compound	space group	theory	isochoric specific heat at 298 K [J/(g K)]
BiCO3	R-3m, rhombohedral	r2SCAN+rVV10	0.306